1. CuIn3P2S2 in P-4m2, (114) surface, ending in CuIn3P2S2 over CuIn3P2S2: r²SCAN outward shift δz of outer P atoms with respect to mid-slab 0.30 Å, outward shift δz of outer Cu atoms with respect to mid-slab -0.61 Å
2. CaCu$_{2}$Sn$_{2}$ in C2/m, (010) facet, top layer CaCu$_{2}$Sn$_{2}$, then CaCu$_{2}$Sn$_{2}$: r²SCAN outward shift δz of outer Sn atoms with respect to mid-slab 0.16 Å, outward shift δz of outer Cu atoms with respect to mid-slab -0.07 Å, outward shift δz of outer Ca atoms with respect to mid-slab -0.28 Å
3. CaCrNiAs$_{2}$ in I$\bar{4}$m2, (001) facet, top layer a half layer of Ca, then As: r²SCAN outward shift δz of outer Ca atoms with respect to mid-slab -0.60 Å
4. CuAl in C2/m, (001) facet, top layer Cu, then Al: r²SCAN outward shift δz of outer Cu atoms with respect to mid-slab -0.14 Å